DFT results

## ZrS2, 2D sheet, on the lattice of SnS2
DFT-HSE06 results
electron affinity (EA): 4.99 eV

## Ga2NP (No. 160)
SCAN results
DOS near EF (about ±0.2 eV): 0.063 states/eV per atom